DFT results

| formula | symmetry | method | linear pressure coefficient of E_g [meV/GPa] | calculated band gap volume deformation potential [eV] | calculated logarithmic volume derivative of the minimum direct bandgap [eV] | relative change in magnetic moment per unit volumetric strain, (dM/M)/(dV/V) | inverse volume compressibility [GPa] |
|---|---|---|---|---|---|---|---|
| C12H12N4NiO4 | Fddd, #70 | r2SCAN+rVV10 | -172 | 4.04 | 3.92 | -0.03 | 23.4 |